Calculated properties

When an O atom (bonded to 1 In and 2 Ga; 3.55 Å from the defect) at interstitial H (charge -1; as H on metal; nearest metals Ga at 1.5 Å, Ga at 2.5 Å, Ga at 3.0 Å, Ga at 3.1 Å and Ga at 3.3 Å) in amorphous InGaO_x (In/Ga = 1/2) is calculated with DFT-r2SCAN (remark: not checked against measurements; a learned potential made the glass; usually not the lowest form at this charge; without the cell's charged background, about 0.2 eV higher per unit of positive charge; with the core hole its sign may differ), the initial-state O 1s binding-energy shift (relative to its element's mean in the defect-free film) is 0.54 eV and the initial-state O 1s binding-energy shift (relative to the same atom without the defect) is 0.17 eV.

When Au on Si's site next to Se on Si's site in diamond cubic Si (Fd-3m) (charge 0, spin 1/2, about Cs symmetry, nucleus: Si with 4 Si at 2.36 to 2.37 Å, 3.79 Å from the atom with the most spin, mean of 2 alike) is calculated with PBEsol on HSE06 geometries (remark: not a gapped ground state in this method; sensitive to the k-mesh), the net spin on the atom (in its Voronoi cell) is 0.037 electrons.